## θ-Al2O3 (C2/m), Hf on Al's site next to interstitial H, charge -1, Cs symmetry, local vibrational mode: the 2nd highest of 3
DFT (r2SCAN) results
share of the mode's kinetic energy (on the defect's H): 0.96

## wurtzite GaN (P63mc), P on N's site next to interstitial F, charge +3, C1 symmetry, local vibrational mode: the 5th highest of 5, in a phonon gap
DFT (r2SCAN) results
remark: the structure may be metastable in r2SCAN
share of the mode's kinetic energy (on the defect's P): 0.30
share of the mode's kinetic energy (on a Ga 2.46 Å from the defect's P): 0.19
share of the mode's kinetic energy (on the defect's F): 0.15
share of the mode's kinetic energy (on an N 1.71 Å from the defect's P): 0.09
share of the mode's kinetic energy (on a Ga 1.93 Å from the defect's F): 0.06
share of the mode's kinetic energy (on an N 1.78 Å from the defect's P): 0.02

## diamond (C), tin–carbon complex (Sn_C–C_i), charge -2, Cs symmetry, local vibrational mode: the 5th highest of 6 found about its light atoms, mostly of atoms other than the defect's C
DFT (r2SCAN) results
remark: the defect has a further local mode, which wasn't calculated
share of the mode's kinetic energy (on a nearby C, the 3rd highest in share of 3 such): 0.02

## cubic Y2O3 (Ia-3), Ge on Y's site next to interstitial H, charge +2, C1 symmetry, local vibrational mode: the 3rd highest of 3 found about its light atoms, a bend or wag of H across its bond to O
DFT (r2SCAN) results
share of the mode's kinetic energy (on the defect's H): 0.94
share of the mode's kinetic energy (on an O 0.99 Å from the defect's H): 0.04
angle of the motion from a ⟨110⟩ direction (for the defect's H): 4 degrees

## monoclinic ZrO2 (P21/c), Hf on Zr's site next to N on O's site, charge +4, at a 3-fold site of O, C1 symmetry, local vibrational mode: the 2nd highest of 2, an asymmetric O-N-O stretch
DFT (r2SCAN) results
share of the mode's kinetic energy (on the defect's N): 0.60
share of the mode's kinetic energy (on an O 1.37 Å from the defect's N): 0.21
share of the mode's kinetic energy (on an O 1.35 Å from the defect's N): 0.13

## bixbyite In2O3, silicon–oxygen complex (Si_In–O_i), charge -1, C1 symmetry, local vibrational mode: the 5th highest of 6 found about its light atoms, mostly of atoms other than the defect's Si and O
DFT (r2SCAN) results
remark: further local modes may be missing
share of the mode's kinetic energy (on an O 2.48 Å from the defect's O): 0.66
share of the mode's kinetic energy (on a nearby O): 0.15
share of the mode's kinetic energy (on the defect's O): 0.02

## 4H-SiC, silicon–silicon complex (Si_C–Si_C), 4H polytype, charge +1, Cs symmetry, local vibrational mode: the 2nd highest of 3, in a phonon gap
DFT (r2SCAN) results
share of the mode's kinetic energy (on the defect's Si): 0.31
share of the mode's kinetic energy (on a Si 2.16 Å from the defect's Si): 0.20
share of the mode's kinetic energy (on a nearby Si, the highest in share of 3 such): 0.12
share of the mode's kinetic energy (on a Si 2.17 Å from the defect's Si): 0.10
share of the mode's kinetic energy (on a nearby Si, the 2nd highest in share of 3 such): 0.07
share of the mode's kinetic energy (on a nearby Si, the 3rd highest in share of 3 such): 0.05

## cubic InP (F-43m, No. 216), magnesium–phosphorus complex (Mg_In–P_In), charge 0, C1 symmetry, local vibrational mode: the 5th highest of 12 found about its light atoms, mostly of atoms other than the defect's P and Mg, in a phonon gap
DFT (r2SCAN) results
remark: further local modes may be missing
share of the mode's kinetic energy (on a P 2.51 Å from the defect's Mg, the lower in share of 2 such): 0.03

## diamond-cubic Ge (Fd-3m, No. 227), nitrogen–tin complex (N_Ge–Sn_Ge), at the measured lattice, charge -1, Cs symmetry, local vibrational mode: the 2nd highest of 2
DFT (r2SCAN) results
remark: the structure may be metastable in r2SCAN
share of the mode's kinetic energy (on the defect's N): 0.92
share of the mode's kinetic energy (on a Sn 2.15 Å from the defect's N): 0.03
share of the mode's kinetic energy (on a Ge 1.91 Å from the defect's N, the higher in share of 2 such): 0.02
share of the mode's kinetic energy (on a Ge 1.91 Å from the defect's N, the lower in share of 2 such): 0.02
angle of the motion from a ⟨111⟩ direction (for the defect's N): 24 degrees

## 2H-WSe2 (P63/mmc), N on Se's site, 2H polytype, at the measured lattice, charge -1, C3v symmetry, local vibrational mode: the highest of 3, 2-fold degenerate
DFT (r2SCAN) results
share of the mode's kinetic energy (on the defect's N): 0.97

## wurtzite AlN (P63mc), B on Al's site next to Ge on Al's site, charge -1, Cs symmetry, local vibrational mode: the only one, mainly a stretch of N-B
DFT (r2SCAN) results
share of the mode's kinetic energy (on the defect's B): 0.55
share of the mode's kinetic energy (on an N 1.38 Å from the defect's B): 0.43
angle of the motion from the c axis (for the defect's B): 1 degrees

## Hf1 O2 (Pca21, No. 29), silicon–silicon complex (Si_Hf–Si_Hf), charge -2, C1 symmetry, local vibrational mode: the 3rd highest of 7
DFT (r2SCAN) results
share of the mode's kinetic energy (on the defect's Si with the shorter distance to its nearest O): 0.04
share of the mode's kinetic energy (on an O 1.68 Å from the defect's Si): 0.03

## HfSiO4 (I41/amd), Al on Si's site next to F on O's site, charge 0, Cs symmetry, local vibrational mode: the only one, in a phonon gap
DFT (r2SCAN) results
remark: may lie within the host's longitudinal optical band
share of the mode's kinetic energy (on the defect's Al): 0.15
share of the mode's kinetic energy (on an O 1.70 Å from the defect's Al, the highest in share of 3 such): 0.13
share of the mode's kinetic energy (on an O 1.70 Å from the defect's Al, the 2nd highest in share of 3 such): 0.13
share of the mode's kinetic energy (on an O 1.70 Å from the defect's Al, the 3rd highest in share of 3 such): 0.12
share of the mode's kinetic energy (on the defect's F): 0.07

## zinc-blende ZnTe, chlorine–phosphorus complex (Cl_Te–P_Te), charge 0, Cs symmetry, local vibrational mode: the 6th highest of 9, mostly of atoms other than the defect's P and Cl, in a phonon gap
DFT (r2SCAN) results
share of the mode's kinetic energy (on the defect's Cl): 0.02
share of the mode's kinetic energy (on a Zn 2.62 Å from the defect's Cl): 0.02
share of the mode's kinetic energy (on a Zn 2.56 Å from the defect's Cl): 0.02
share of the mode's kinetic energy (on a Zn 2.61 Å from the defect's Cl): 0.02

## zinc-blende AlAs, oxygen–hydrogen complex (O_As–H_i), charge +2, Cs symmetry, local vibrational mode: the 6th highest of 7, in a phonon gap
DFT (r2SCAN) results
share of the mode's kinetic energy (on the defect's O): 0.43
share of the mode's kinetic energy (on a nearby As, the higher in share of 2 such): 0.12
share of the mode's kinetic energy (on a nearby As, the lower in share of 2 such): 0.11
share of the mode's kinetic energy (on an Al 1.93 Å from the defect's O, the higher in share of 2 such): 0.08
share of the mode's kinetic energy (on an Al 1.93 Å from the defect's O, the lower in share of 2 such): 0.07
angle of the motion from a ⟨111⟩ direction (for the defect's O): 22 degrees

## 2H-WS2 (P63/mmc, No. 194), nitrogen–hydrogen complex (N_S–H_i), 2H polytype, at the measured lattice, charge 0, C3v symmetry, local vibrational mode: the highest of 4, mainly a stretch of N-H
DFT (r2SCAN) results
share of the mode's kinetic energy (on the defect's H): 0.93
share of the mode's kinetic energy (on the defect's N): 0.07
angle of the motion from the c axis (for the defect's H): 0 degrees

## Cu2O (Pn-3m), Cl on O's site next to N on O's site, charge 0, Cs symmetry, local vibrational mode: the highest of 2 found about its light atoms
DFT (r2SCAN) results
remark: the structure may be metastable in r2SCAN
share of the mode's kinetic energy (on the defect's N): 0.80
share of the mode's kinetic energy (on a Cu 1.82 Å from the defect's N): 0.09
share of the mode's kinetic energy (on a Cu 1.91 Å from the defect's N): 0.04
angle of the motion from a ⟨111⟩ direction (for the defect's N): 1 degrees

## B1 MgO, nitrogen–hydrogen complex (N_O–H_i), charge +1, Cs but nearly C3v symmetry, local vibrational mode: the highest of 3, mainly a stretch of N-H
DFT (r2SCAN) results
share of the mode's kinetic energy (on the defect's H): 0.93
share of the mode's kinetic energy (on the defect's N): 0.07
angle of the motion from a ⟨111⟩ direction (for the defect's H): 1 degrees

## wurtzite ZnO (P63mc, No. 186), lithium–lithium complex (Li_Zn–Li_i), charge 0, Cs symmetry, local vibrational mode: the 8th highest of 8, in a phonon gap
DFT (r2SCAN) results
remark: the structure may be metastable in r2SCAN
share of the mode's kinetic energy (on the defect's Li with the shorter distance to its nearest O): 0.14
share of the mode's kinetic energy (on a Zn 2.56 Å from the defect's Li, the highest in share of 4 such): 0.10
share of the mode's kinetic energy (on a Zn 2.56 Å from the defect's Li, the 2nd highest in share of 4 such): 0.09
share of the mode's kinetic energy (on the defect's Li with the longer distance to its nearest O): 0.08
share of the mode's kinetic energy (on a Zn 2.56 Å from the defect's Li, the 3rd highest in share of 4 such): 0.05
share of the mode's kinetic energy (on a Zn 2.56 Å from the defect's Li, the 4th highest in share of 4 such): 0.05

## zinc-blende GaAs (F-43m, No. 216), carbon–selenium complex (C_As–Se_As), charge 0, Cs symmetry, local vibrational mode: the 2nd highest of 3
DFT (r2SCAN) results
share of the mode's kinetic energy (on the defect's C): 0.94
share of the mode's kinetic energy (on a Ga 2.06 Å from the defect's C, the higher in share of 2 such): 0.03
share of the mode's kinetic energy (on a Ga 2.06 Å from the defect's C, the lower in share of 2 such): 0.03
angle of the motion from a ⟨110⟩ direction (for the defect's C): 0 degrees

## CuAu-I ordered InGaAs2 (P-4m2, No. 115), vacancy–hydrogen complex (V_As–H_i), In and Ga in alternate (001) planes (the real alloy is mostly random), charge +2, C2v symmetry, local vibrational mode: the 2nd highest of 3, a bend or wag of H across its bonds to In and In
DFT (r2SCAN) results
remark: the structure may be metastable in r2SCAN
share of the mode's kinetic energy (on the defect's H): 0.99
angle of the motion from the c axis (for the defect's H): 0 degrees

## zinc-blende CdTe (F-43m), vacancy of Cd next to interstitial H, charge +1, Cs symmetry, local vibrational mode: the 3rd highest of 3 found about its light atoms, a bend or wag of H across its bond to Te
DFT (r2SCAN) results
share of the mode's kinetic energy (on the defect's H): 0.98
angle of the motion from a ⟨111⟩ direction (for the defect's H): 22 degrees

## 3C-GaP, oxygen incorporated on the phosphorus sublattice, charge -1, Cs symmetry, local vibrational mode: the only one
DFT (r2SCAN) results
share of the mode's kinetic energy (on the defect's O): 0.90
share of the mode's kinetic energy (on a Ga 1.93 Å from the defect's O, the higher in share of 2 such): 0.04
share of the mode's kinetic energy (on a Ga 1.93 Å from the defect's O, the lower in share of 2 such): 0.04
angle of the motion from a ⟨110⟩ direction (for the defect's O): 0 degrees

## monoclinic Ga2O3, silicon–zinc complex (Si_Ga–Zn_Ga), charge 0, at a 4-fold site of Ga, C1 symmetry, local vibrational mode: the 4th highest of 4, mostly of atoms other than the defect's Si
DFT (r2SCAN) results
remark: may lie within the host's longitudinal optical band
share of the mode's kinetic energy (on an O 1.67 Å from the defect's Si): 0.43
share of the mode's kinetic energy (on an O 1.65 Å from the defect's Si): 0.20
share of the mode's kinetic energy (on an O 1.66 Å from the defect's Si): 0.09
share of the mode's kinetic energy (on the defect's Si): 0.07
share of the mode's kinetic energy (on an O 1.62 Å from the defect's Si): 0.07